Computed values

r²SCAN+rVV10 gives bis(1-dimethylamino-2-methyl-2-propoxo)nickel adsorbed on α-cristobalite SiO2(101) with 4.9 single silanols per nm² (adsorbed without dissociation, 0.61/nm²) (remark: this method missed its lab check) an adsorption energy (negative if bound) of -1.83 eV.

RPBE//rev-vdW-DF2 gives Si-terminated HfSi(210) (lattice constants b < c < a) with adsorbed Si$_{2}$Cl$_{6}$ (remark: the same calculation in rev-vdW-DF2 missed its lab check; a pose with a barely broken bond is lower; some starts fell apart, so it may be short-lived) an adsorption energy (negative if bound) of 0.33 eV and a formation energy (against HCl(g), SiH4(g) and H2(g)) of -3.68 eV.

rev-vdW-DF2//r²SCAN+rVV10 gives HfCp2Cl2 adsorbed on amorphous Al2O3 with 7.2 OH per nm² (adsorbed without dissociation, 0.90/nm²) (remark: not checked against measurements; one small patch, and a learned potential made the glass; the surface is metastable, as it has a lower form) an adsorption energy (negative if bound) of -1.20 eV.

r²SCAN+rVV10//rev-vdW-DF2 predicts that HCOOH on EtCp-precovered Ru(0001) (1.9 EtCp/nm²) (surface cell area 1.59 nm²) (remark: the same calculation in rev-vdW-DF2 missed its lab check on clean surfaces) has an adsorption energy (negative if bound) of -0.92 eV.